DFT results

formula & system & functional & remark & average length of the stretching bonds [Å] & longitudinal Cartesian force constant between the bonded atoms [eV/Å²] & H-bond contact distance between H and O [Å] \\
\hline
(101) surface of α-cristobalite SiO$_{2}$ with 4.9 Q³ silanols/nm² & band of the symmetric O-H stretch of hydrogen-bonded OH2 bonded to La (one mode per cell) at the reacting site before the step La-O-H* + HfCl4 → La-O-HfCl3* + HCl (earlier: LaCp3 binds at O-H and loses Cp as CpH, then H2O replaces the grafted group's Cp with OH, releasing CpH (twice)), cell area 1.6 nm² & r2SCAN+rVV10 & other bonds also changed, which the equation doesn't show & 0.973 & 44.5 & 2.02 \\